First-principles data

Within r²SCAN, an H atom (neighbours Zn at 1.70 Å (which has 3 O), In at 1.94 Å (6 O); nearest O at 2.61 and 2.73 Å) at an O vacancy holding one H (charge +1; as H on metal; the missing O was bonded to 2 In and 2 Zn; nearest metals In at 1.9 Å, Zn at 2.0 Å, Zn at 2.4 Å, In at 2.6 Å and Ga at 3.5 Å) in a-InGaZnO (In:Ga:Zn = 5:1:3) (remark: such values missed their lab check, which had only other elements; a learned potential made the glass) is found to have a nuclear quadrupole coupling constant C_Q of ²H of 0.063 MHz and an asymmetry parameter η of the electric field gradient tensor of 0.10.

Within HSE06 on r2SCAN geometries, an H atom (neighbours Ga at 1.62 Å (which has 5 O), In at 1.81 Å (4 O); nearest O at 2.25 and 2.32 Å) at an O vacancy with one H 3.5 Å away (charge -1; as H on metal; the missing O was bonded to 3 In and 1 Ga; the metals nearest to the vacant site are In at 1.6 Å, In at 1.8 Å, In at 2.2 Å, Zn at 3.5 Å and Ga at 3.6 Å) in amorphous InGaZnO4 (remark: such values missed their lab check, which had only other elements; a learned potential made the glass; metals trap two of the electrons, and in HSE06 such forms are almost never as stable as charge +1) is found to have a nuclear quadrupole coupling constant C_Q of ²H of 0.105 MHz and an asymmetry parameter η of the electric field gradient tensor of 0.14.

Within r²SCAN, an H atom (of a hydroxyl; nearest O at 1.028 and 1.46 Å; its O has Ga at 1.87 Å (which has 4 O), In at 2.18 Å (6 O)) at interstitial H (charge +1; as a hydroxyl; nearest metals Ga at 2.3 Å, Zn at 2.5 Å, Ga at 2.7 Å, In at 2.7 Å and Ga at 3.0 Å) in a-InGaZnO (In:Ga:Zn = 3:2:1) (remark: such values missed their lab check, which had only other elements; a learned potential made the glass) is found to have a nuclear quadrupole coupling constant C_Q of ²H of 0.137 MHz and an asymmetry parameter η of the electric field gradient tensor of 0.15.

An H atom (of a hydroxyl; nearest O at 0.991 and 1.75 Å; its O has In at 2.16 Å (which has 6 O), In at 2.27 Å (6 O), In at 2.32 Å (6 O)) at interstitial H (charge -1; as a hydroxyl; nearest metals In at 2.5 Å, In at 2.7 Å, In at 2.7 Å, In at 2.7 Å and In at 2.8 Å) in amorphous indium-gallium oxide (2:1 In:Ga) was studied in HSE06 on r2SCAN geometries (remark: such values missed their lab check, which had only other elements; a learned potential made the glass; metals trap two of the electrons, and in HSE06 such forms are almost never as stable as charge +1; includes a lasting rearrangement of the glass), where its nuclear quadrupole coupling constant C_Q of ²H equals 0.214 MHz and its asymmetry parameter η of the electric field gradient tensor equals 0.06.

An H atom (neighbours Ga at 1.54 Å (which has 3 O); nearest O at 2.34 and 2.72 Å) at an O vacancy with one H 3.0 Å away (charge -1; as H on metal; the missing O was bonded to 3 Ga; the metals nearest to the vacant site are Ga at 1.5 Å, Ga at 1.8 Å, Ga at 2.3 Å, Ga at 3.2 Å and Ga at 3.5 Å) in amorphous Ga2O3 was studied in HSE06 on r2SCAN geometries (remark: such values missed their lab check, which had only other elements; a learned potential made the glass; metals trap two of the electrons), where its nuclear quadrupole coupling constant C_Q of ²H equals 0.078 MHz and its asymmetry parameter η of the electric field gradient tensor equals 0.05.

An H atom (neighbours In at 1.83 Å (which has 4 O), Zn at 1.87 Å (4 O), Zn at 2.09 Å (4 O); nearest O at 2.30 and 2.55 Å) at interstitial H (charge -1; as H on metal; nearest metals In at 1.8 Å, Zn at 1.9 Å, Zn at 2.1 Å, In at 2.9 Å and In at 2.9 Å) in amorphous indium-zinc oxide (1:2 In:Zn) was studied in r²SCAN (remark: such values missed their lab check, which had only other elements; a learned potential made the glass; usually not the lowest form at this charge), where its nuclear quadrupole coupling constant C_Q of ²H equals 0.044 MHz and its asymmetry parameter η of the electric field gradient tensor equals 0.46.

An H atom (neighbours Ga at 1.56 Å (which has 3 O); nearest O at 2.66 and 2.70 Å) at an O vacancy holding one H (charge +1; as H on metal; the missing O was bonded to 3 Ga; nearest metals Ga at 1.6 Å, Ga at 2.7 Å, Ga at 3.2 Å, Ga at 3.4 Å and Zn at 3.4 Å) in amorphous gallium-zinc oxide (2:1 Ga:Zn) was studied in r²SCAN (remark: such values missed their lab check, which had only other elements; a learned potential made the glass), where its nuclear quadrupole coupling constant C_Q of ²H equals 0.072 MHz and its asymmetry parameter η of the electric field gradient tensor equals 0.09.

An H atom (neighbours Zn at 1.65 Å (which has 3 O), Ga at 1.81 Å (5 O); nearest O at 2.43 and 2.70 Å) at interstitial H (charge -1; as H on metal; nearest metals Zn at 1.6 Å, Ga at 1.8 Å, Ga at 2.6 Å, Ga at 3.2 Å and In at 3.2 Å) in a-InGaZnO (In:Ga:Zn = 1:2:1) was studied in HSE06 on r2SCAN geometries (remark: such values missed their lab check, which had only other elements; a learned potential made the glass; usually not the lowest form at this charge; includes a lasting rearrangement of the glass), where its nuclear quadrupole coupling constant C_Q of ²H equals 0.069 MHz and its asymmetry parameter η of the electric field gradient tensor equals 0.22.

An H atom (of a hydroxyl; nearest O at 1.001 and 1.67 Å; its O has Zn at 1.90 Å (which has 4 O), Zn at 2.03 Å (4 O), Zn at 2.19 Å (4 O)) at interstitial H (charge -1; as a hydroxyl; nearest metals Zn at 2.4 Å, Zn at 2.5 Å, Zn at 2.6 Å, Zn at 2.7 Å and In at 2.8 Å) in a-InGaZnO (In:Ga:Zn = 1:1:2) was studied in HSE06 on r2SCAN geometries (remark: such values missed their lab check, which had only other elements; a learned potential made the glass; it may ionize in a larger cell; metals trap two of the electrons, and in HSE06 such forms are almost never as stable as charge +1), where its nuclear quadrupole coupling constant C_Q of ²H equals 0.190 MHz and its asymmetry parameter η of the electric field gradient tensor equals 0.08.

An H atom (neighbours Zn at 1.69 Å (which has 3 O), Ga at 1.79 Å (4 O); nearest O at 2.46 and 2.51 Å) at interstitial H (charge -1; as H on metal; nearest metals Zn at 1.7 Å, Ga at 1.8 Å, Ga at 2.7 Å, Zn at 2.8 Å and Zn at 3.0 Å) in amorphous Ga-Zn oxide (Ga:Zn = 1:2) was studied in HSE06 on r2SCAN geometries (remark: such values missed their lab check, which had only other elements; a learned potential made the glass; usually not the lowest form at this charge; includes a lasting rearrangement of the glass), where its nuclear quadrupole coupling constant C_Q of ²H equals 0.065 MHz and its asymmetry parameter η of the electric field gradient tensor equals 0.20.

Within HSE06 on r2SCAN geometries, an H atom (neighbours Ga at 1.54 Å (which has 3 O); nearest O at 2.29 and 2.57 Å) at an O vacancy with one H 3.7 Å away (charge -1; as H on metal; the missing O was bonded to 1 In and 2 Ga; the metals nearest to the vacant site are In at 1.5 Å, In at 2.0 Å, In at 2.4 Å, In at 3.3 Å and Ga at 3.3 Å) in amorphous indium-gallium oxide (1:1 In:Ga) (remark: such values missed their lab check, which had only other elements; a learned potential made the glass; it may ionize in a larger cell; metals trap two of the electrons, and in HSE06 such forms are almost never as stable as charge +1) is found to have a nuclear quadrupole coupling constant C_Q of ²H of 0.078 MHz and an asymmetry parameter η of the electric field gradient tensor of 0.09.

An H atom (of a hydroxyl; nearest O at 1.009 and 1.53 Å; its O has Zn at 2.17 Å (which has 4 O), In at 2.20 Å (5 O), In at 2.34 Å (3 O)) at interstitial H (charge -1; as a hydroxyl; nearest metals Zn at 2.2 Å, In at 2.4 Å, In at 2.5 Å, In at 2.7 Å and In at 3.1 Å) in amorphous indium-zinc oxide (5:1 In:Zn) was studied in r²SCAN (remark: such values missed their lab check, which had only other elements; a learned potential made the glass; the structure isn't a minimum in HSE06; it may ionize in a larger cell; metals trap two of the electrons, and in HSE06 such forms are almost never as stable as charge +1; includes a lasting rearrangement of the glass), where its nuclear quadrupole coupling constant C_Q of ²H equals 0.170 MHz and its asymmetry parameter η of the electric field gradient tensor equals 0.02.